Computed values

Fe3TiO6 (P1) by r²SCAN+U → formation energy from the elements -2.10 eV atom⁻¹
RbCrTi3O8 (P1) by r²SCAN+rVV10 → bulk modulus B0 66 GPa
4H-CrBaO3 (P63/mmc) by r²SCAN → density 6.16 g/cc, energy above the convex hull of competing phases 41 meV atom⁻¹, E_coh per atom 5.45 eV atom⁻¹
Ba2MgMoO6 (P-3m1) by r²SCAN → density 5.99 g/cc, energy above the convex hull of competing phases 24 meV atom⁻¹, E_coh per atom 5.71 eV atom⁻¹
rutile GeO2 (P42/mnm) by HSE06 → formation energy from the elements -1.70 eV atom⁻¹; vs measured: formation enthalpy = -580 kJ/mol, or -2 eV/atom (tetragonal, 298 K)
FeCuKS2 (Cm) by r²SCAN → density 3.81 g/cc, energy above the convex hull of competing phases 4 meV atom⁻¹, E_coh per atom 3.89 eV atom⁻¹
RuIr2Zn (P63/mmc), no spin by PBE → volume 14.2 Å³/atom
CeTl (Cmcm) by r²SCAN → max. atomic moment 1.10 μ_B, net magnetization 0.23 T, abs((N_↑ − N_↓)/(N_↑ + N_↓)) at EF 54 %, energy of the lowest non-ferromagnetic order relative to the ferromagnetic state 15 meV per magnetic atom
FeSrO2F (Ima2) by r²SCAN+U → density 5.17 g/cc, energy above the convex hull of competing phases 58 meV atom⁻¹
IrRuCrGe (F-43m) by PBE → max. atomic moment 2.55 μ_B, net magnetization 0.63 T, abs((N_↑ − N_↓)/(N_↑ + N_↓)) at EF 99 %, energy of the lowest non-ferromagnetic order relative to the ferromagnetic state 1 meV per magnetic atom
La2CuFeO6 (P21/c) by r²SCAN+U → net magnetic moment μ 0.00 Bohr magnetons per atom
FeScSbO6 (P42nm) by PBE → density 5.28 g/cc, energy above the convex hull of competing phases -12 meV atom⁻¹, E_coh per atom 5.24 eV atom⁻¹
perovskite PdRbF3 by r²SCAN linear response, Monte Carlo → antiferromagnetic ordering temperature T_N from linear-response exchange parameters 789 K
CrAl2Li3O6 (C2/m) by r²SCAN → volume 8.2 Å³/atom
LaLu2Pt2 (P3m1) by PBEsol → formation energy from the elements -0.94 eV atom⁻¹
V2O5P (I41/amd) by r²SCAN+U → maximum spin polarization of the current over all directions 0.0 %, maximum altermagnetic spin splitting 0.00 eV, mean altermagnetic band splitting 0.000 eV, altermagnetic (AM) stabilisation energy ΔE = min(E_non-AM) − min(EAM) -21.5 meV per magnetic atom